Calculated properties

According to r²SCANh, La$_{12}$Ag$_{3}$CuGe$_{4}$S$_{28}$ (space group P3) has an atomic volume of 23.2 Å³/atom.
According to DFT-r2SCAN, the (101) surface of La2NbO5 (space group Pnma) has a WF of 2.98 eV.
At the G0W0@r²SCAN (with r²SCAN's spin-orbit coupling added) level, AlAsO3 (space group R-3) shows a computed smallest direct gap from G0W0 with spin-orbit coupling of 7.27 eV and a computed G₀W₀+SOC gap difference E$_{g}$(direct) − E$_{g}$(fundamental) of 0.59 eV.
According to revTPSS, TiTaSi (space group Fddd) has an E$_{form}$ of -0.72 eV atom⁻¹.
According to r²SCAN+rVV10, UWC$_{2}$ (space group Pnma) has an atomic volume of 12.6 Å³/atom.
At the DFT-r2SCAN level, a (112)-oriented surface of Mn$_{2}$CoSn (space group Imm2) shows a surface energy per unit area of 1.03 J m⁻².
At the DFT-r2SCAN level, Cu$_{3}$O$_{2}$F$_{2}$ (space group P2$_{1}$/c) shows a shear modulus G of 34 GPa and a modulus of elasticity of 90 GPa.
At the r²SCAN with independent particles and HSE06's gap, at long wavelengths level, barium tritelluride (BaTe$_{3}$) (space group P$\bar{4}$2$_{1}$m) (gap: HSE06, wavelength: 589, thickness: 500) shows an index of refraction n(λ → ∞) at the independent-particle level of 3.22 and a Δn(ω→0) in the IPA of 0.073.
According to the study of doping limits (r²SCAN+rVV10, against HSE06's band edges), Ge$_{2}$As$_{2}$Se$_{5}$ (space group P$\bar{3}$m1) has an n-type doping limit below the CBM of 1.13 eV and a p-type pinning energy relative to the VBM of 0.20 eV.
At the DFT-r2SCAN level, a (010)-oriented surface of NbGaSi (space group Cmcm) shows a surface energy per unit area of 1.82 J m⁻².
According to DFT-r2SCAN, K$_{2}$Cu(C$_{2}$H$_{3}$O$_{2}$N$_{3}$)$_{2}$·4H$_{2}$O (space group P2$_{1}$/c) has a Wulff shape elongation of 1.116, an equilibrium crystal shape (ECS) flatness of 1.92, a proportion of the equilibrium particle surface occupied by the dominant facet type of 31 %, a weighted surface energy γ̄ (Wulff shape) of 0.22 J m⁻², a 5 nm particle formation energy of -0.800 eV atom⁻¹ and a Wadell sphericity of the Wulff polyhedron of 0.83.
According to the study of adsorption in HSE06 (starting from r²SCAN's structures), the (010) surface of Hf2AgN (space group Cmcm) has a ΔE_O* (HSE06) of -2.07 eV, a ΔE_S* (HSE06) of -2.90 eV and an oxygen adsorption energy minus sulfur adsorption energy with the HSE06 hybrid functional of 0.83 eV.
At the DFT-HSE06 level, oxygen difluoride (OF$_{2}$) (space group Pnma) shows a computed minimum direct band gap of 5.63 eV.
According to DFT-r2SCAN, a neutral Fe-site vacancy in Fe$_{2}$Ir$_{3}$ (space group R$\bar{3}$m) (Fe-rich limit) has a formation enthalpy of 1.79 eV.
According to RPBE, a (112)-oriented surface of LaZn$_{3}$Ge (space group I4mm) has a N adsorption energy (RPBE) of 0.20 eV.
According to DFT-r2SCAN, a neutral Ga-site vacancy in CeIrGa (space group Pnma) (Ga-rich limit) has a formation enthalpy of 2.13 eV.
At the DFT-r2SCAN level, ScHfSi2 (space group Amm2) shows a surface energy γ of the lowest-energy face in its most stable termination of 1.37 J m⁻² and a work function of the most stable termination of the lowest-energy surface of 3.39 eV.
According to DFT-r2SCAN, a (10$\bar{1}$)-oriented surface of MnIr$_{2}$ (space group Cm) has a surface energy per unit area of 2.45 J m⁻².
At the DFT-r2SCAN level, a (110)-oriented surface of Fe$_{5}$Ga$_{3}$Ge$_{2}$ (space group Cmcm) shows a surface energy per unit area of 1.51 J m⁻².
At the DFT-r2SCAN level, a (001)-oriented surface of Ca$_{2}$Pt$_{6}$Ge (space group C2/m) shows a WF of 4.94 eV.
According to DFT-HSE06, Bi$_{3}$TaO$_{7}$ (space group C222$_{1}$) has a magnetic moment per atom of 0.00 μ_B/atom.
At the r²SCAN+rVV10 level, a (11$\bar{2}$2)-oriented surface of Bi$_{3}$OSe$_{3}$ (space group P6$_{3}$/m) shows a WF of 4.11 eV.
At the DFT-r2SCAN level, La$_{31}$Bi (space group Pm$\bar{3}$m) shows a magnetic moment per atom of 0.00 μ_B/atom.
At the DFT-r2SCAN level, La$_{6}$CoSn$_{2}$ (space group Fm$\bar{3}$m) shows a shear modulus G of 23 GPa and a modulus of elasticity of 59 GPa.